DFT results

formula & space group & method & formation energy [eV per atom] \\
\hline
ordered PtS0.75Se0.25Te & P3m1 & vdW-DF2 & 0.0 \\